DFT results

According to r²SCAN, a neutral Al interstitial (Alᵢ) in tetragonal BaZnGa₂Al (I4̄m2) (25-site supercell) has a maximum host-atom displacement Δr_max of 2.674 Å.